Calculated properties

gas-phase ligand-exchange reaction WHCl5 + SiH4 → WH2Cl4 + SiH3Cl by PW6B95-D3(BJ) on a saddle from the learned potential OrbMol-v2 (remark: not checked against measurements; DFT didn't confirm this saddle) => singlet TS electronic energy with respect to the isolated reactants 9.7 kJ mol⁻¹
diamond cubic Si (space group Fd-3m), Ge on Si's site next to S on Si's site, charge +1, spin 1/2, about C3v symmetry, nucleus: Si with 1 S at 2.34 Å and 3 Si at 2.34 to 2.37 Å, 4.19 Å from the atom with the most spin, mean of 3 alike by DD-PBE0 on HSE06 geometries (remark: the isotropic part lacks core polarization) => isotropic hyperfine interaction with the ²⁹Si nucleus -3.43 MHz, axial component b of the ²⁹Si hyperfine tensor (A∥ = a + 2b) -4.74 MHz